DFT results

## t-ZrO2:Sr (P42/nmc) with 6.25% Sr on the cation sublattice and 3.12% charge-compensating V_O on the O sublattice, in-plane lattice fixed to the polar phase's (111) plane at -2% biaxial strain, most stable orientation of this phase, one Zr30Sr2O62 special quasirandom structure
r2SCAN results
remark: not checked against measurements; the tetragonal cell is distorted, and is tetragonal only on average
minimum pseudocubic lattice parameter: 5.133 angstrom
intermediate axis length of the pseudocubic unit cell: 5.145 angstrom
longest edge of the pseudocubic cell: 5.206 angstrom

## nonpolar orthorhombic Pbcn polymorph of HfO2 at an Ti cation fraction of 6.25%, in-plane lattice fixed to the polar phase's (001) plane at -1% biaxial strain, most stable orientation of this phase, one Hf30Ti2O64 special quasirandom structure
LDA results
remark: not checked against measurements
minimum pseudocubic lattice parameter: 4.908 angstrom
intermediate axis length of the pseudocubic unit cell: 5.118 angstrom
longest edge of the pseudocubic cell: 5.593 angstrom

## tetragonal (P42/nmc) HfO2 with Sr on 6.25% of the cation sites and compensating vacancies on 3.12% of the O sites, clamped to the polar phase's (001) plane at 0% biaxial strain, in its own lowest orientation, one quasi-random Hf30Sr2O62 cell
r2SCAN results
remark: not checked against measurements; the tetragonal cell is distorted, and is tetragonal only on average
minimum pseudocubic lattice parameter: 5.036 angstrom
intermediate axis length of the pseudocubic unit cell: 5.109 angstrom
longest edge of the pseudocubic cell: 5.274 angstrom

## Si-doped tetragonal ZrO2 (P42/nmc, 12.5% cation substitution) with dopants sequentially filling adjacent cation planes perpendicular to the a axis of the polar phase, Zr28Si4O64 periodic cell, no epitaxial constraint, relaxed lattice
HSE06 results
remark: not checked against measurements; the tetragonal cell is distorted, and is tetragonal only on average
minimum pseudocubic lattice parameter: 5.082 angstrom
intermediate axis length of the pseudocubic unit cell: 5.093 angstrom
longest edge of the pseudocubic cell: 5.163 angstrom

## t-HfO2:Sr (P42/nmc) with 3.12% Sr on the cation sublattice and 1.56% charge-compensating V_O on the O sublattice, in-plane lattice fixed to the polar phase's (001) plane at -3% biaxial strain, most stable orientation of this phase, one Hf31SrO63 special quasirandom structure
r2SCAN+rVV10 results
remark: not checked against measurements; the tetragonal cell is distorted, and is tetragonal only on average
minimum pseudocubic lattice parameter: 4.872 angstrom
intermediate axis length of the pseudocubic unit cell: 5.086 angstrom
longest edge of the pseudocubic cell: 5.247 angstrom

## Nd-doped m-ZrO2 (P21/c), 6.25 cat% Nd, with 1.56% compensating O vacancies, in-plane lattice fixed to the polar phase's (111) plane at 0% biaxial strain, most stable orientation of this phase, one Zr30Nd2O63 special quasirandom structure
r2SCAN+rVV10 results
remark: not checked against measurements
minimum pseudocubic lattice parameter: 4.971 angstrom
intermediate axis length of the pseudocubic unit cell: 5.102 angstrom
longest edge of the pseudocubic cell: 5.312 angstrom

## antipolar orthorhombic (Pbca) Hf0.5Zr0.5O2, clamped to the polar phase's (001) plane at 0% biaxial strain, in its own lowest orientation, one quasi-random Hf16Zr16O64 cell
PBEsol results
remark: not checked against measurements
minimum pseudocubic lattice parameter: 5.011 angstrom
intermediate axis length of the pseudocubic unit cell: 5.034 angstrom
longest edge of the pseudocubic cell: 5.242 angstrom

## antipolar orthorhombic (Pbca) HfO2 with Ce on 18.8% of the cation sites, stress-free, one quasi-random Hf26Ce6O64 cell
PBEsol results
minimum pseudocubic lattice parameter: 5.089 angstrom
intermediate axis length of the pseudocubic unit cell: 5.127 angstrom
longest edge of the pseudocubic cell: 5.268 angstrom

## tetragonal (P42/nmc) Hf0.5Zr0.5O2 with Ge on 25% of the cation sites, stress-free, one quasi-random Hf12Zr12Ge8O64 cell
PBEsol results
remark: not checked against measurements; the tetragonal cell is distorted, and is tetragonal only on average
minimum pseudocubic lattice parameter: 4.963 angstrom
intermediate axis length of the pseudocubic unit cell: 5.013 angstrom
longest edge of the pseudocubic cell: 5.264 angstrom

## Ga/Nb co-doped tetragonal ZrO2 (P42/nmc) with 12.5% Ga and 12.5% Nb on the cation sites, stress-free, Zr24Ga4Nb4O64 SQS supercell, one configuration
PBEsol results
remark: not checked against measurements; the tetragonal cell is distorted, and is tetragonal only on average
minimum pseudocubic lattice parameter: 5.028 angstrom
intermediate axis length of the pseudocubic unit cell: 5.031 angstrom
longest edge of the pseudocubic cell: 5.227 angstrom

## P42/nmc-phase HfO2 with 6.25% Sn cation substitution and uncompensated vacancies on 1.56% of the O sites, stress-free, Hf30Sn2O63 SQS supercell, one configuration
r2SCAN+rVV10 results
remark: not checked against measurements; the tetragonal cell is distorted, and is tetragonal only on average
minimum pseudocubic lattice parameter: 5.060 angstrom
intermediate axis length of the pseudocubic unit cell: 5.064 angstrom
longest edge of the pseudocubic cell: 5.189 angstrom

## antipolar orthorhombic (Pbca) ZrO2 with La on 12.5% of the cation sites and compensating vacancies on 3.12% of the O sites, with the dopants filling adjacent cation planes in turn, normal to the polar phase's c axis, Zr28La4O62 periodic cell, no epitaxial constraint, relaxed lattice
r2SCAN+rVV10 results
remark: not checked against measurements; the antipolar phase is strongly distorted
minimum pseudocubic lattice parameter: 5.122 angstrom
intermediate axis length of the pseudocubic unit cell: 5.192 angstrom
longest edge of the pseudocubic cell: 5.254 angstrom

## monoclinic (P21/c) ZrO2 with Al on 6.25% of the cation sites and compensating vacancies on 1.56% of the O sites, clamped to the polar phase's (111) plane at +2% biaxial strain, in its own lowest orientation, one quasi-random Zr30Al2O63 cell
LDA results
remark: not checked against measurements
minimum pseudocubic lattice parameter: 4.917 angstrom
intermediate axis length of the pseudocubic unit cell: 5.062 angstrom
longest edge of the pseudocubic cell: 5.259 angstrom

## Sc-doped m-HfO2 (P21/c), 6.25 cat% Sc, with 1.56% compensating O vacancies, in-plane lattice fixed to the polar phase's (111) plane at 0% biaxial strain, most stable orientation of this phase, one Hf30Sc2O63 special quasirandom structure
PBEsol results
remark: not checked against measurements; the monoclinic phase is strongly distorted
minimum pseudocubic lattice parameter: 5.050 angstrom
intermediate axis length of the pseudocubic unit cell: 5.159 angstrom
longest edge of the pseudocubic cell: 5.374 angstrom

## Y-doped m-HfO2 (P21/c), 18.8 cat% Y, with 4.69% compensating O vacancies, stress-free, Hf26Y6O61 SQS supercell, one configuration
PBEsol results
minimum pseudocubic lattice parameter: 5.172 angstrom
intermediate axis length of the pseudocubic unit cell: 5.197 angstrom
longest edge of the pseudocubic cell: 5.313 angstrom

## Sb-doped m-Hf0.5Zr0.5O2 (P21/c), 18.8 cat% Sb, with 4.69% compensating O vacancies, stress-free, Hf13Zr13Sb6O61 SQS supercell, one configuration
r2SCAN+rVV10 results
remark: not checked against measurements
minimum pseudocubic lattice parameter: 5.168 angstrom
intermediate axis length of the pseudocubic unit cell: 5.198 angstrom
longest edge of the pseudocubic cell: 5.394 angstrom

## antipolar Pbca-Hf0.5Zr0.5O2 with 3.12% of the host cations replaced by silicon, stress-free, Zr16Hf15SiO64 SQS supercell, one configuration
r2SCAN results
remark: not checked against measurements
minimum pseudocubic lattice parameter: 5.015 angstrom
intermediate axis length of the pseudocubic unit cell: 5.080 angstrom
longest edge of the pseudocubic cell: 5.232 angstrom

## In-doped m-HfO2 (P21/c), 6.25 cat% In, with 1.56% compensating O vacancies, in-plane lattice fixed to the polar phase's (001) plane at -2% biaxial strain, most stable orientation of this phase, one Hf30In2O63 special quasirandom structure
PBEsol results
remark: not checked against measurements
minimum pseudocubic lattice parameter: 4.927 angstrom
intermediate axis length of the pseudocubic unit cell: 5.126 angstrom
longest edge of the pseudocubic cell: 5.359 angstrom

## monoclinic P21/c HfO2 doped with 6.25% Si on the cation sites, in-plane lattice fixed to the polar phase's (111) plane at -2% biaxial strain, most stable orientation of this phase, one Hf30Si2O64 special quasirandom structure
PBEsol results
remark: not checked against measurements; the monoclinic phase is strongly distorted
minimum pseudocubic lattice parameter: 4.993 angstrom
intermediate axis length of the pseudocubic unit cell: 5.125 angstrom
longest edge of the pseudocubic cell: 5.343 angstrom

## t-Hf0.5Zr0.5O2:La (P42/nmc) with 12.5% La on the cation sublattice and 3.12% charge-compensating V_O on the O sublattice, in-plane lattice fixed to the polar phase's (001) plane at 0% biaxial strain, most stable orientation of this phase, one Hf14Zr14La4O62 special quasirandom structure
PBEsol results
remark: not checked against measurements; the tetragonal cell is distorted, and is tetragonal only on average
minimum pseudocubic lattice parameter: 5.106 angstrom
intermediate axis length of the pseudocubic unit cell: 5.140 angstrom
longest edge of the pseudocubic cell: 5.279 angstrom

## P42/nmc-phase Hf0.5Zr0.5O2 with 3.12% Ge cation substitution and uncompensated vacancies on 3.12% of the O sites, stress-free, Zr16Hf15GeO62 SQS supercell, one configuration
HSE06 results
remark: not checked against measurements; the tetragonal cell is distorted, and is tetragonal only on average
minimum pseudocubic lattice parameter: 5.071 angstrom
intermediate axis length of the pseudocubic unit cell: 5.072 angstrom
longest edge of the pseudocubic cell: 5.207 angstrom

## t-HfO2:Mg (P42/nmc) with 3.12% Mg on the cation sublattice and 1.56% charge-compensating V_O on the O sublattice, in-plane lattice fixed to the polar phase's (111) plane at +1% biaxial strain, most stable orientation of this phase, one Hf31MgO63 special quasirandom structure
LDA results
remark: not checked against measurements; the tetragonal cell is distorted, and is tetragonal only on average
minimum pseudocubic lattice parameter: 5.008 angstrom
intermediate axis length of the pseudocubic unit cell: 5.044 angstrom
longest edge of the pseudocubic cell: 5.114 angstrom

## tetragonal (P42/nmc) ZrO2 with Ce on 12.5% of the cation sites, clamped to the polar phase's (111) plane at +2% biaxial strain, in its own lowest orientation, one quasi-random Zr28Ce4O64 cell
PBEsol results
remark: not checked against measurements; the tetragonal cell is distorted, and is tetragonal only on average
minimum pseudocubic lattice parameter: 5.146 angstrom
intermediate axis length of the pseudocubic unit cell: 5.153 angstrom
longest edge of the pseudocubic cell: 5.276 angstrom

## gadolinium and gallium co-doped monoclinic Hf0.5Zr0.5O2 (P21/c) on 6.25% and 6.25% of cation sites respectively, with 3.12% of O sites vacant for charge compensation, stress-free, Hf14Zr14Gd2Ga2O62 SQS supercell, one configuration
r2SCAN results
remark: not checked against measurements
minimum pseudocubic lattice parameter: 5.154 angstrom
intermediate axis length of the pseudocubic unit cell: 5.190 angstrom
longest edge of the pseudocubic cell: 5.323 angstrom

## Y-doped m-ZrO2 (P21/c), 6.25 cat% Y, with 1.56% compensating O vacancies, in-plane lattice fixed to the polar phase's (111) plane at +1% biaxial strain, most stable orientation of this phase, one Zr30Y2O63 special quasirandom structure
r2SCAN results
remark: not checked against measurements
minimum pseudocubic lattice parameter: 4.996 angstrom
intermediate axis length of the pseudocubic unit cell: 5.144 angstrom
longest edge of the pseudocubic cell: 5.334 angstrom

## P42/nmc tetragonal HfO2:(V,N), V on 3.12% of cation sites, N on 1.56% of anion sites, stress-free, Hf31VO63N SQS supercell, one configuration
PBEsol results
remark: not checked against measurements; the tetragonal cell is distorted, and is tetragonal only on average
minimum pseudocubic lattice parameter: 5.048 angstrom
intermediate axis length of the pseudocubic unit cell: 5.071 angstrom
longest edge of the pseudocubic cell: 5.190 angstrom

## monoclinic (P21/c) ZrO2 with Ca on 3.12% of the cation sites and compensating vacancies on 1.56% of the O sites, clamped to the polar phase's (001) plane at +2% biaxial strain, in its own lowest orientation, one quasi-random Zr31CaO63 cell
r2SCAN results
remark: not checked against measurements
minimum pseudocubic lattice parameter: 5.177 angstrom
intermediate axis length of the pseudocubic unit cell: 5.177 angstrom
longest edge of the pseudocubic cell: 5.394 angstrom

## monoclinic polymorph of HfO2 (space group P21/c), εxx = εyy = +1% referred to the polar phase's (001) plane, this phase's own lowest-energy orientation
r2SCAN+rVV10 results
remark: not checked against measurements
minimum pseudocubic lattice parameter: 5.069 angstrom
intermediate axis length of the pseudocubic unit cell: 5.204 angstrom
longest edge of the pseudocubic cell: 5.283 angstrom

## monoclinic (P21/c) HfO2 with Y on 6.25% of the cation sites, Ti on 3.12% of the cation sites and compensating vacancies on 1.56% of the O sites, stress-free, one quasi-random Hf29Y2TiO63 cell
LDA results
remark: not checked against measurements
minimum pseudocubic lattice parameter: 5.075 angstrom
intermediate axis length of the pseudocubic unit cell: 5.144 angstrom
longest edge of the pseudocubic cell: 5.222 angstrom

## tetragonal (P42/nmc) Hf0.5Zr0.5O2 with uncompensated vacancies on 1.56% of the O sites, clamped to the polar phase's (111) plane at -2% biaxial strain, in its own lowest orientation, one quasi-random Hf16Zr16O63 cell
r2SCAN results
remark: not checked against measurements; the tetragonal cell is distorted, and is tetragonal only on average
minimum pseudocubic lattice parameter: 5.121 angstrom
intermediate axis length of the pseudocubic unit cell: 5.124 angstrom
longest edge of the pseudocubic cell: 5.285 angstrom

## antipolar o-Hf0.5Zr0.5O2 (Pbca) with 6.25% La cation substitution compensated by 1.56% vacancies on the O sublattice, in-plane lattice fixed to the polar phase's (001) plane at +3% biaxial strain, most stable orientation of this phase, one Hf15Zr15La2O63 special quasirandom structure
r2SCAN results
remark: not checked against measurements
minimum pseudocubic lattice parameter: 4.943 angstrom
intermediate axis length of the pseudocubic unit cell: 5.230 angstrom
longest edge of the pseudocubic cell: 5.457 angstrom

## antipolar o-Hf0.5Zr0.5O2 (Pbca) with 6.25% Sc cation substitution compensated by 1.56% vacancies on the O sublattice, in-plane lattice fixed to the polar phase's (111) plane at +3% biaxial strain, most stable orientation of this phase, one Hf15Zr15Sc2O63 special quasirandom structure
LDA results
remark: not checked against measurements
minimum pseudocubic lattice parameter: 5.040 angstrom
intermediate axis length of the pseudocubic unit cell: 5.089 angstrom
longest edge of the pseudocubic cell: 5.238 angstrom